Formula; Symmetry; Case; Functional; Specific surface energy [J m⁻²]
Rb6Si10O23; Amm2; (120) surface; r2SCAN; 1.14
AgBaSeF; P4/nmm; (102) surface; r2SCAN+rVV10; 0.60